First-principles data

Task: estimate the r²SCAN+rVV10 result for K3NaAg2Sb2 (Pm).
Answer: average Bader volume of K 23.3 Å³, average Bader volume of Na 12.6 Å³, average Bader volume of Ag 32.7 Å³ and average Bader volume of Sb 52.2 Å³